{"compound": "Ge dangling bond with three Ge back-bonds in the near-interface region of Ge(001) covered by GeO2, model 2", "system": "distance from interface 2 into the Ge: 0.0 Å", "method": "r2SCAN", "remark": "one site in one model; one charge is only metastable; the same calculation in HSE06 failed its lab check on Si and SiC", "trap energy ET − EV for the +1/0 transition, referenced to the Ge valence band [eV]": -0.53, "trap energy ET − EV for the 0/-1 transition, referenced to the Ge valence band [eV]": -0.16}